Calculated properties

| crystal | space group | system | theory | density of states within about 0.2 eV of the Fermi energy [states/eV per atom] |
|---|---|---|---|---|
| SrAu5Ga | No. 119 | (100) surface, 10.7 Å film | PBEsol | 0.309 |